Relaxed structures from a DFT study of Ti substituting for Hf at the (011) twin boundary in monoclinic HfO2

They can include metastable forms and reference structures, such as a clean host or a free molecule. Learned potentials proposed many of the starting structures, and made any amorphous part.

A periodic cell (Hf107O216Ti), relaxed in r2SCAN:
324
Lattice="9.3556 -7.3571 0 5.9847 7.3571 0 -0.0218 0.1695 32.8333" pbc="T T T"
O 9.646 -6.735 0.234
O 5.403 0.623 0.234
O 10.517 0.623 0.233
O 5.946 -1.961 1.118
O 11.06 -1.961 1.119
O 6.818 5.396 1.118
O 3.029 0.944 1.437
O 8.142 0.944 1.437
O 13.256 0.944 1.437
Hf 9.014 -5.006 1.482
O 8.324 -2.898 1.46
Hf 4.771 2.351 1.482
Hf 9.885 2.351 1.482
O 4.081 4.459 1.46
O 9.195 4.459 1.46
Hf 4.324 -0.871 1.663
Hf 9.437 -0.872 1.663
Hf 14.551 -0.872 1.663
O 10.746 -4.428 2.323
O 6.504 2.929 2.323
O 11.617 2.929 2.323
O 9.55 -6.735 2.7
O 5.308 0.622 2.7
O 10.422 0.622 2.699
Hf 6.778 -2.789 2.973
Hf 11.892 -2.789 2.973
Hf 7.65 4.568 2.973
O 2.704 -0.864 3.21
O 7.817 -0.864 3.21
O 12.931 -0.864 3.21
O 7.914 -4.648 3.376
Hf 2.06 1.169 3.362
Hf 7.174 1.169 3.362
Hf 12.288 1.169 3.362
O 3.672 2.71 3.376
O 8.785 2.709 3.376
O 5.002 -1.904 3.481
O 10.116 -1.904 3.481
O 5.873 5.453 3.48
O 10.341 -5.426 4.926
O 6.099 1.931 4.926
O 11.212 1.931 4.925
O 7.41 -2.73 5.005
O 12.524 -2.73 5.005
O 8.282 4.627 5.005
Hf 3.899 -1.237 5.07
Hf 9.012 -1.237 5.07
Hf 14.126 -1.237 5.07
O 3.232 0.799 5.163
O 8.345 0.799 5.163
O 13.459 0.799 5.162
Hf 8.552 -4.598 5.433
Hf 4.31 2.759 5.433
Hf 9.423 2.759 5.433
O 4.582 -3.003 6.045
O 9.696 -3.003 6.046
O 5.639 -0.647 5.982
O 10.752 -0.648 5.982
O 5.455 4.354 6.046
O 6.511 6.71 5.981
Hf 1.663 0.925 6.676
Hf 6.776 0.925 6.677
Hf 11.89 0.925 6.675
O 6.986 -4.492 6.925
Hf 6.348 -2.447 6.941
Hf 11.462 -2.446 6.94
O 2.744 2.866 6.926
O 7.857 2.865 6.927
Hf 7.221 4.911 6.94
O 2.802 -0.961 7.051
O 7.915 -0.962 7.052
O 13.029 -0.961 7.051
O 9.256 -5.547 7.236
O 5.015 1.812 7.237
O 10.129 1.812 7.235
O 5.209 -1.806 8.518
O 10.321 -1.807 8.518
O 6.081 5.552 8.517
O 2.308 0.968 8.703
O 7.42 0.967 8.704
O 12.535 0.968 8.702
Hf 8.118 -4.905 8.812
O 7.477 -2.862 8.825
O 12.593 -2.86 8.826
Hf 3.874 2.453 8.813
Hf 8.989 2.451 8.811
O 8.352 4.498 8.826
Hf 3.448 -0.919 9.077
Hf 8.559 -0.923 9.078
Hf 13.674 -0.92 9.076
O 9.886 -4.351 9.703
O 5.64 3.01 9.708
O 10.755 3.009 9.704
O 8.824 -6.704 9.776
O 9.697 0.65 9.769
O 4.585 0.654 9.773
Hf 5.914 -2.754 10.321
Hf 11.025 -2.754 10.319
Hf 6.786 4.606 10.319
O 1.88 -0.792 10.59
O 6.99 -0.795 10.593
O 12.106 -0.796 10.588
O 7.056 -4.618 10.749
Hf 1.211 1.244 10.683
Hf 6.326 1.244 10.68
Hf 11.439 1.241 10.676
O 2.813 2.737 10.749
O 7.925 2.74 10.746
O 4.126 -1.924 10.828
O 9.225 -1.945 10.825
O 4.997 5.432 10.826
O 9.464 -5.434 12.276
O 5.221 1.908 12.273
O 10.328 1.913 12.259
O 6.554 -2.707 12.384
O 11.672 -2.704 12.375
Hf 3.052 -1.161 12.391
Hf 8.161 -1.161 12.393
Hf 13.282 -1.157 12.39
O 7.425 4.659 12.379
O 2.403 0.874 12.544
O 7.521 0.873 12.541
O 12.637 0.874 12.533
Hf 7.686 -4.557 12.782
Hf 3.449 2.795 12.782
Hf 8.557 2.804 12.776
O 10.05 -0.62 12.992
O 5.797 6.748 13.041
O 4.915 -0.617 13.06
O 4.597 4.438 13.427
O 9.711 4.439 13.424
O 8.83 -2.912 13.461
Hf 0.784 0.881 14.087
Hf 5.896 0.883 14.089
Hf 10.991 0.866 14.056
O 6.119 -4.472 14.288
O 11.255 -4.441 14.296
Hf 5.453 -2.34 14.285
Hf 10.586 -2.334 14.252
O 2.091 -0.925 14.323
O 7.191 -0.931 14.316
O 12.319 -0.93 14.316
O 7.009 2.907 14.294
Hf 6.324 5.02 14.274
O 8.515 -5.386 14.641
O 4.269 1.969 14.64
O 9.389 1.98 14.618
O 9.913 -0.576 15.434
O 4.839 -0.609 15.527
O 5.687 6.728 15.504
Hf 7.317 -4.686 16.062
O 6.66 -2.714 16.073
O 11.683 -2.662 16.078
Hf 2.957 -1.036 16.146
Hf 8.081 -1.02 16.141
Hf 8.264 2.74 16.062
Hf 3.138 2.78 16.078
O 7.482 4.668 16.078
Hf 13.165 -1.081 16.168
O 7.066 0.95 16.163
O 12.148 0.918 16.187
O 1.935 0.965 16.18
O 4.009 -2.907 16.269
O 4.839 4.425 16.293
O 9.191 -2.858 16.358
O 8.528 -5.409 17.524
O 4.266 1.945 17.549
O 9.409 1.918 17.532
Ti 10.395 -2.564 17.731
Hf 5.376 -2.548 17.802
Hf 6.24 4.811 17.818
O 11.221 -4.415 17.94
O 11.95 -1.106 17.919
O 1.773 -1.027 17.901
O 6.887 -1.03 17.893
O 7.013 2.842 17.95
O 6.126 -4.521 17.956
Hf 0.799 0.877 18.045
Hf 11.024 0.82 18.065
Hf 5.903 0.873 18.062
O 9.516 -0.776 18.173
O 4.396 -0.721 18.249
O 14.597 -0.717 18.214
O 8.986 -3.101 18.988
O 9.793 4.251 19.043
O 4.694 4.255 19.052
Hf 7.707 -4.658 19.385
Hf 3.42 2.728 19.405
Hf 8.566 2.681 19.397
O 2.331 0.816 19.587
O 7.457 0.785 19.595
O 12.568 0.795 19.591
Hf 2.967 -1.251 19.711
Hf 8.115 -1.265 19.688
Hf 13.175 -1.273 19.714
O 6.584 -2.714 19.806
O 7.404 4.657 19.813
O 9.314 -5.841 19.909
O 11.705 -2.734 19.896
O 5.074 1.528 19.914
O 10.172 1.468 19.912
O 4.282 -1.594 21.224
O 9.39 -1.604 21.227
O 5.144 5.767 21.234
O 7.025 -4.672 21.403
O 2.782 2.654 21.437
O 7.89 2.683 21.404
Hf 1.206 1.23 21.499
Hf 6.317 1.227 21.492
Hf 11.439 1.233 21.495
O 1.894 -0.778 21.594
O 7.005 -0.785 21.595
O 12.112 -0.771 21.612
Hf 5.893 -2.739 21.815
Hf 11.002 -2.749 21.834
Hf 6.747 4.614 21.818
O 9.751 -4.293 22.217
O 5.513 3.065 22.224
O 10.623 3.07 22.2
O 8.927 -6.663 22.632
O 4.69 0.687 22.634
O 9.8 0.695 22.626
Hf 3.454 -0.857 23.061
Hf 8.566 -0.851 23.057
Hf 13.679 -0.85 23.061
O 7.458 -2.813 23.276
O 12.574 -2.813 23.285
O 8.327 4.544 23.271
Hf 8.124 -4.839 23.369
Hf 3.88 2.512 23.369
Hf 8.996 2.518 23.361
O 2.319 1.049 23.482
O 7.436 1.061 23.473
O 12.546 1.067 23.476
O 5.091 -1.967 23.638
O 5.963 5.401 23.642
O 10.2 -1.952 23.653
O 9.371 -5.228 24.922
O 5.13 2.126 24.923
O 10.243 2.131 24.916
O 2.787 -0.899 25.089
O 7.897 -0.892 25.085
O 13.011 -0.888 25.089
Hf 6.336 -2.349 25.197
Hf 11.45 -2.347 25.201
Hf 7.207 5.007 25.196
O 7.005 -4.373 25.285
O 2.76 2.981 25.285
O 7.875 2.983 25.28
Hf 1.652 1.02 25.504
Hf 6.767 1.022 25.501
Hf 11.879 1.024 25.503
O 5.534 -0.525 25.937
O 10.65 -0.522 25.945
O 6.407 6.831 25.941
O 4.705 -2.897 26.344
O 9.819 -2.897 26.347
O 5.575 4.46 26.343
Hf 8.577 -4.446 26.746
Hf 4.335 2.909 26.744
Hf 9.446 2.911 26.743
O 3.218 0.95 26.961
O 8.333 0.953 26.96
O 13.445 0.953 26.962
Hf 3.895 -1.064 27.066
Hf 9.009 -1.062 27.068
Hf 14.122 -1.062 27.067
O 7.436 -2.516 27.154
O 12.55 -2.517 27.155
O 8.307 4.838 27.155
O 10.189 -5.588 27.33
O 5.948 1.769 27.328
O 11.061 1.774 27.327
O 5.132 -1.349 28.656
O 10.245 -1.349 28.657
O 8.803 2.872 28.75
O 6.003 6.008 28.656
O 7.931 -4.484 28.751
O 3.689 2.872 28.75
Hf 2.132 1.429 28.856
Hf 7.246 1.429 28.856
Hf 12.359 1.43 28.855
O 2.76 -0.623 28.961
O 7.874 -0.622 28.961
O 12.987 -0.622 28.961
Hf 6.762 -2.516 29.168
Hf 11.875 -2.516 29.168
Hf 7.633 4.841 29.168
O 5.544 -4.083 29.525
O 10.658 -4.083 29.525
O 6.415 3.274 29.524
O 0.682 0.891 30.304
O 5.796 0.891 30.304
O 10.909 0.891 30.303
Hf 4.284 -0.692 30.52
Hf 9.398 -0.691 30.52
Hf 14.511 -0.692 30.52
O 8.308 -2.671 30.624
O 4.066 4.686 30.623
O 9.179 4.686 30.624
O 3.305 1.211 30.68
O 8.418 1.211 30.68
O 13.532 1.211 30.679
Hf 9.087 -4.636 30.76
Hf 4.845 2.72 30.759
Hf 9.958 2.721 30.759
O 5.915 -1.759 31.036
O 11.028 -1.759 31.037
O 6.786 5.598 31.036
O 10.482 -4.265 32.279
O 6.24 3.092 32.278
O 11.354 3.092 32.278
O 3.151 -0.775 32.417
O 8.265 -0.775 32.418
O 13.378 -0.775 32.417
Hf 2.143 1.226 32.445
Hf 7.256 1.226 32.445
Hf 12.37 1.226 32.445
O 7.862 -4.492 32.509
Hf 7.052 -2.573 32.513
Hf 12.166 -2.573 32.513
O 3.62 2.865 32.509
O 8.733 2.866 32.509
Hf 7.924 4.785 32.513

A periodic cell (Hf107O216Ti), relaxed in r2SCAN:
324
Lattice="9.3556 -7.3571 0 5.9847 7.3571 0 -0.0218 0.1695 32.8333" pbc="T T T"
O 9.648 -6.728 0.233
O 5.406 0.629 0.233
O 10.519 0.628 0.233
O 5.95 -1.955 1.119
O 11.063 -1.955 1.119
O 6.821 5.402 1.119
O 3.033 0.95 1.437
O 8.146 0.95 1.437
O 13.259 0.95 1.437
Hf 9.018 -5 1.481
O 8.327 -2.892 1.46
Hf 4.776 2.357 1.481
Hf 9.889 2.357 1.481
O 4.085 4.465 1.46
O 9.198 4.465 1.46
Hf 4.327 -0.866 1.663
Hf 9.441 -0.865 1.664
Hf 14.554 -0.866 1.663
O 5.636 -4.422 2.324
O 10.75 -4.422 2.323
O 6.507 2.935 2.324
O 9.555 -6.729 2.699
O 5.313 0.628 2.699
O 10.426 0.628 2.699
Hf 6.783 -2.784 2.973
Hf 11.896 -2.784 2.974
Hf 7.654 4.573 2.973
O 2.709 -0.858 3.211
O 7.822 -0.858 3.211
O 12.935 -0.858 3.211
O 7.919 -4.643 3.376
Hf 2.065 1.174 3.362
Hf 7.178 1.174 3.363
Hf 12.292 1.174 3.362
O 3.676 2.715 3.377
O 8.79 2.715 3.377
O 5.007 -1.898 3.481
O 10.121 -1.898 3.481
O 5.879 5.459 3.481
O 10.346 -5.423 4.927
O 6.104 1.934 4.928
O 11.218 1.934 4.927
O 7.416 -2.726 5.005
O 12.53 -2.726 5.006
O 8.287 4.631 5.005
Hf 3.905 -1.233 5.071
Hf 9.018 -1.234 5.072
Hf 14.131 -1.234 5.071
O 3.238 0.803 5.164
O 8.351 0.803 5.165
O 13.465 0.803 5.164
Hf 8.558 -4.595 5.433
Hf 4.315 2.763 5.434
Hf 9.429 2.762 5.433
O 4.59 -3 6.045
O 9.703 -3 6.045
O 5.645 -0.644 5.984
O 10.758 -0.644 5.984
O 5.461 4.357 6.045
O 6.516 6.713 5.984
Hf 1.67 0.928 6.677
Hf 6.782 0.928 6.678
Hf 11.896 0.927 6.677
O 6.993 -4.489 6.927
Hf 6.355 -2.444 6.941
Hf 11.467 -2.444 6.943
O 2.75 2.869 6.927
O 7.864 2.869 6.927
Hf 7.226 4.913 6.941
O 2.808 -0.96 7.052
O 7.921 -0.96 7.053
O 13.035 -0.961 7.053
O 9.264 -5.542 7.236
O 5.022 1.816 7.239
O 10.136 1.816 7.237
O 5.216 -1.806 8.518
O 10.328 -1.807 8.52
O 6.086 5.549 8.519
O 2.317 0.969 8.703
O 7.428 0.969 8.705
O 12.543 0.968 8.704
Hf 8.126 -4.905 8.813
O 7.487 -2.86 8.828
O 12.6 -2.86 8.83
Hf 3.882 2.453 8.816
Hf 8.996 2.452 8.813
O 8.359 4.498 8.828
Hf 3.455 -0.918 9.078
Hf 8.568 -0.919 9.079
Hf 13.681 -0.919 9.079
O 9.891 -4.35 9.709
O 5.647 3.009 9.714
O 10.761 3.009 9.711
O 8.835 -6.705 9.773
O 4.592 0.653 9.775
O 9.706 0.653 9.772
Hf 5.922 -2.754 10.321
Hf 11.034 -2.755 10.324
Hf 6.793 4.604 10.319
O 1.888 -0.792 10.592
O 6.999 -0.792 10.593
O 12.113 -0.796 10.592
O 7.064 -4.623 10.749
Hf 1.22 1.243 10.685
Hf 6.331 1.243 10.688
Hf 11.446 1.241 10.683
O 4.134 -1.923 10.829
O 9.243 -1.929 10.828
O 2.822 2.733 10.754
O 7.934 2.736 10.75
O 5.005 5.431 10.83
O 9.478 -5.446 12.275
O 5.228 1.908 12.282
O 10.345 1.909 12.273
O 6.559 -2.705 12.376
O 11.676 -2.709 12.38
Hf 3.063 -1.163 12.392
Hf 8.171 -1.162 12.395
Hf 13.285 -1.164 12.393
O 7.434 4.656 12.376
O 7.528 0.869 12.548
O 12.643 0.866 12.544
O 2.418 0.868 12.551
Hf 7.696 -4.565 12.778
Hf 3.454 2.793 12.792
Hf 8.572 2.792 12.778
O 10.04 -0.619 13.043
O 4.926 -0.617 13.058
O 5.8 6.743 13.05
O 8.84 -2.927 13.431
O 4.602 4.435 13.441
O 9.714 4.433 13.429
Hf 0.799 0.877 14.092
Hf 5.906 0.873 14.1
Hf 11.019 0.872 14.091
O 6.156 -4.454 14.288
O 11.27 -4.456 14.304
Hf 10.572 -2.35 14.272
Hf 5.466 -2.349 14.268
O 2.093 -0.943 14.323
O 7.205 -0.946 14.324
O 12.312 -0.949 14.313
O 7.025 2.908 14.289
Hf 6.343 5.011 14.256
O 8.529 -5.4 14.631
O 9.398 1.969 14.635
O 4.292 1.973 14.659
O 4.823 -0.62 15.527
O 9.94 -0.615 15.501
O 5.692 6.71 15.519
Hf 7.408 -4.613 16.071
O 6.576 -2.703 16.078
O 11.679 -2.695 16.088
Hf 2.95 -1.058 16.15
Hf 13.173 -1.061 16.136
Hf 8.261 2.748 16.068
Hf 3.156 2.758 16.1
O 7.428 4.66 16.094
Hf 8.087 -1.081 16.151
O 12.169 0.95 16.153
O 1.937 0.958 16.18
O 7.046 0.95 16.163
O 3.946 -2.923 16.31
O 9.076 -2.932 16.315
O 4.798 4.41 16.358
O 8.549 -5.442 17.543
O 9.395 1.928 17.542
O 4.275 1.902 17.579
Hf 5.359 -2.558 17.825
Hf 6.211 4.79 17.837
Hf 10.509 -2.559 17.874
O 1.774 -1.044 17.905
O 6.895 -1.046 17.895
O 12.018 -1.017 17.882
O 6.142 -4.525 17.956
O 11.327 -4.514 18.038
Hf 5.929 0.849 18.036
O 6.992 2.828 17.962
Hf 0.842 0.874 18.077
Hf 11.03 0.862 18.051
O 9.505 -0.723 18.249
O 4.407 -0.731 18.275
O 5.271 6.589 18.307
O 8.887 -3.104 19.053
O 4.542 4.146 19.079
O 9.764 4.246 19.055
Hf 7.693 -4.681 19.406
Ti 3.563 2.599 19.368
Hf 8.554 2.68 19.406
O 2.366 0.789 19.611
O 7.41 0.793 19.615
O 12.55 0.791 19.62
Hf 2.953 -1.261 19.718
Hf 8.067 -1.262 19.718
Hf 13.146 -1.254 19.734
O 6.505 -2.697 19.82
O 11.509 -2.524 19.819
O 7.36 4.647 19.814
O 9.322 -5.844 19.916
O 5.034 1.542 19.908
O 10.176 1.505 19.92
O 4.258 -1.601 21.24
O 5.115 5.733 21.235
O 9.349 -1.591 21.253
O 2.815 2.736 21.285
O 7.019 -4.661 21.413
O 7.894 2.689 21.415
Hf 6.315 1.237 21.512
Hf 11.425 1.244 21.511
Hf 1.251 1.265 21.464
O 1.874 -0.779 21.6
O 6.978 -0.776 21.612
O 12.113 -0.754 21.641
Hf 5.877 -2.734 21.828
Hf 10.995 -2.72 21.801
Hf 6.744 4.625 21.825
O 9.782 -4.284 22.212
O 5.527 3.067 22.236
O 10.619 3.076 22.228
O 8.937 -6.651 22.603
O 4.669 0.704 22.606
O 9.789 0.703 22.638
Hf 3.444 -0.845 23.056
Hf 8.557 -0.847 23.067
Hf 13.691 -0.829 23.063
O 7.453 -2.807 23.284
O 12.562 -2.812 23.272
O 8.325 4.555 23.284
Hf 8.14 -4.832 23.357
O 2.32 1.093 23.449
Hf 3.881 2.539 23.351
Hf 8.986 2.528 23.372
O 7.416 1.07 23.47
O 12.557 1.084 23.483
O 5.085 -1.942 23.648
O 10.195 -1.947 23.644
O 5.96 5.409 23.646
O 9.37 -5.221 24.917
O 5.114 2.133 24.911
O 10.238 2.138 24.922
O 2.778 -0.869 25.08
O 7.89 -0.879 25.093
O 13.008 -0.883 25.084
Hf 6.333 -2.342 25.2
Hf 11.444 -2.338 25.187
Hf 7.206 5.021 25.199
O 7.004 -4.364 25.289
O 2.755 2.992 25.283
O 7.868 2.989 25.283
Hf 1.654 1.038 25.494
Hf 6.756 1.032 25.504
Hf 11.88 1.035 25.502
O 5.53 -0.515 25.944
O 10.647 -0.513 25.94
O 6.404 6.846 25.938
O 4.698 -2.887 26.343
O 9.814 -2.886 26.34
O 5.572 4.469 26.338
Hf 8.575 -4.436 26.743
Hf 4.326 2.922 26.74
Hf 9.444 2.919 26.744
O 3.217 0.962 26.96
O 8.327 0.962 26.961
O 13.444 0.96 26.961
Hf 3.893 -1.052 27.068
Hf 9.008 -1.052 27.065
Hf 14.12 -1.054 27.064
O 7.434 -2.507 27.156
O 12.548 -2.508 27.153
O 8.304 4.851 27.151
O 10.191 -5.577 27.322
O 5.944 1.784 27.324
O 11.059 1.782 27.329
O 7.93 -4.476 28.749
O 5.129 -1.342 28.655
O 10.244 -1.342 28.655
O 3.687 2.881 28.748
O 8.8 2.883 28.749
O 6.001 6.014 28.654
Hf 2.13 1.438 28.852
Hf 7.243 1.439 28.854
Hf 12.358 1.438 28.855
O 2.758 -0.614 28.96
O 7.872 -0.613 28.961
O 12.986 -0.614 28.96
Hf 6.762 -2.508 29.168
Hf 11.875 -2.508 29.166
Hf 7.632 4.849 29.167
O 5.544 -4.075 29.526
O 10.655 -4.075 29.522
O 6.413 3.282 29.524
O 0.679 0.899 30.298
O 5.792 0.899 30.298
O 10.907 0.899 30.301
Hf 4.284 -0.683 30.519
Hf 9.398 -0.683 30.518
Hf 14.51 -0.684 30.517
O 8.308 -2.664 30.623
O 4.065 4.693 30.622
O 9.179 4.693 30.623
O 3.303 1.219 30.678
O 8.416 1.22 30.678
O 13.53 1.219 30.679
Hf 9.087 -4.629 30.758
Hf 4.844 2.728 30.758
Hf 9.958 2.729 30.759
O 5.914 -1.751 31.037
O 11.028 -1.752 31.036
O 6.786 5.605 31.035
O 10.483 -4.259 32.278
O 6.24 3.098 32.278
O 11.353 3.098 32.28
O 3.152 -0.768 32.417
O 8.266 -0.768 32.417
O 13.38 -0.768 32.416
Hf 2.146 1.233 32.446
Hf 7.259 1.233 32.446
Hf 12.372 1.233 32.446
O 7.863 -4.484 32.509
Hf 7.055 -2.565 32.513
Hf 12.167 -2.565 32.512
O 3.621 2.873 32.509
O 8.734 2.873 32.509
Hf 7.925 4.792 32.512
